First-principles data

| Crystal | System | Method | Remark | Result |
|---|---|---|---|---|
| Rh(CH2CHCH2)3 on CO-precovered Rh(111) (5.7 CO/nm²) | in-plane cell area 1.57 nm² | rev-vdW-DF2 | - | net charge of the adsorbed species by Bader analysis 0.65 e; adsorption-induced work function change -2.10 eV; wavenumber of the stiffest harmonic adsorbate mode 3134 cm⁻¹ |
| Ru(cyclo[CCHCHCHCH])Cp adsorbed on Al-terminated RuAl(100) | - | rev-vdW-DF2 | - | net charge of the adsorbed species by Bader analysis -2.31 e; work-function difference between the surface with and without the adsorbate, one adsorbate per 1.61 nm² 0.15 eV; wavenumber of the stiffest harmonic adsorbate mode 3155 cm⁻¹ |
| Ir(211) with adsorbed IrO(CH2CHCH2) | - | rev-vdW-DF2 | - | net charge of the adsorbed species by Bader analysis -0.39 e; work-function difference between the surface with and without the adsorbate, one adsorbate per 1.09 nm² -0.48 eV; wavenumber of the stiffest harmonic adsorbate mode 3106 cm⁻¹ |
| SiMe4 adsorbed on β-Si3N4(0001) with 6.0 OH and 6.0 NH per nm² | adsorbed as the whole molecule, 0.67 per square nanometre | r2SCAN+rVV10 | the surface is metastable, as it has a lower form | net charge of the adsorbed species by Bader partitioning 0.01 e; vacuum level shift upon adsorption -0.13 eV |
| SiH2Cl2 adsorbed on Ru(0001), with a full layer of H in fcc hollows | coverage 0.99 per nm², intact | r2SCAN+rVV10 | - | net charge of the adsorbed species by Bader partitioning -0.01 e; work function change upon adsorption -0.19 eV |
| cyclic surface species cyclo[CH2CHCHCHCHCH] on the mixed nitrogen/titanium-terminated TiN(100) face | - | rev-vdW-DF2 | - | net charge of the adsorbed species by Bader analysis -0.58 e; work-function difference between the surface with and without the adsorbate, one adsorbate per 1.07 nm² 0.17 eV; wavenumber of the stiffest harmonic adsorbate mode 3068 cm⁻¹ |
| Si2H6 adsorbed on the Si-terminated (112) surface of tetragonal MoSi2 precovered with Si at 16.9 nm⁻² | in-plane cell area 1.24 nm² | rev-vdW-DF2 | the surface itself rearranges; the layer rearranges into a lower form than its reference; the layer has a lower arrangement that the search missed | net charge of the adsorbed species by Bader analysis -0.05 e; adsorption-induced work function change -0.02 eV; wavenumber of the stiffest harmonic adsorbate mode 2157 cm⁻¹ |
| acetic acid adsorbed on hydroxylated monoclinic ZrO2(-111), with 4.5 bridging OH per nm² | adsorbed as the whole molecule, 0.75 per square nanometre | r2SCAN+rVV10 | at best metastable, as a reacted form is lower in r2SCAN+rVV10; a bond of the surface opens | net charge of the adsorbed species by Bader partitioning -0.03 e; vacuum level shift upon adsorption -0.12 eV |